Calculated properties

DFT-HSE06 run on YTiNb2Ge2 (space group No. 99) finished: calculated Eg = 0.0 eV